{"compound": "Y2AuGa3", "space_group": "Cm, No. 8", "method": "r²SCAN", "hydrostatic bulk modulus [GPa]": 86.8}
{"compound": "Hg3Sb2At2", "space_group": "P-1, No. 2", "method": "r2SCAN+rVV10", "average volume of mercury atoms by Bader partitioning [Å³]": 30.0, "average volume of antimony atoms by Bader partitioning [Å³]": 31.9, "average volume of astatine atoms by Bader partitioning [Å³]": 43.5}
{"compound": "C16H8N2", "space_group": "P-1, No. 2", "method": "r2SCAN+rVV10", "electron effective mass at 31° from the normal to the bc plane [m₀]": 1.8, "effective mass of electrons at an angle of 12° to [1−11] [m₀]": 3.2, "effective mass of electrons at an angle of 8° to [1−1−1] [m₀]": 7.7}
{"compound": "CrSeS", "space_group": "R3m, No. 160", "method": "r2SCAN+rVV10", "interband contribution to ε2 at 3 eV": 8.7, "interband contribution to ε2 at 5 eV": 6.9}